First-principles data

We ran r2SCAN meta-GGA on Sr₆MgGa₂ [Immm] and found that its plasma frequency is 1.40 eV, its rms Fermi velocity is 2.17 ×10⁵ m/s, its resistivity times mean free path is 61.7 ×10⁻¹⁶ Ω m², its lowest plasma frequency is 1.18 eV, its highest plasma frequency is 1.62 eV and its resistivity times mean free path along best axis is 56.3 ×10⁻¹⁶ Ω m².
When C₁₀H₉ClN₂O₆ [P1̄] is calculated with r²SCAN+rVV10 shifted to the HSE06 gap, the onset of direct absorption at 1 per μm is 3.97 eV, the calculated onset above band gap is 0.07 eV, the onset of direct absorption at 10 per μm is 4.25 eV, the direct absorption at 589 nm is 0.00 per μm and the efficiency of an ideal solar cell 0.5 μm thick by direct absorption is 0.0 %.
We ran r2SCAN meta-GGA on Mn₄Te₃Se [P6̄m2] and found that its field gradient Vzz (Se) is -6.49 ×10²¹ V/m² and its field gradient's asymmetry (Se) is 0.00.
We ran r2SCAN meta-GGA on CuPO₄ [I4̄] and found that its electron mass (in the ab plane) is 6.0 m_e and its electron mass (along c) is 5.3 m_e.
We ran r2SCAN meta-GGA on CaIrGaAl [Cmc21] and found that its interband ε2 (3 eV) is 8.9 and its interband ε2 (5 eV) is 4.6.
When RaBiBS₄ [C2/m] is calculated with r²SCAN+rVV10, the volume is 25.8 Å³/atom.
We ran r2SCAN meta-GGA on Zr₄SiN₂ [Cmcm] and found that its unscreened plasma energy of free electrons is 2.88 eV, its least unscreened plasma energy over polarisations is 2.11 eV, its lowest plasmon is 16.56 eV, its plasmonic quality −ε1/ε2 at 633 nm is 0.01, its sunlight absorbed by an opaque piece is 45 % and its daylight through a 10 nm film is 28 %.
When LaSc3Ga4 [Pmma] is calculated with r2SCAN meta-GGA, the mean Bader charge (La) is 1.07 e, the mean Bader charge (Sc) is 1.37 e and the mean Bader charge (Ga) is -1.30 e.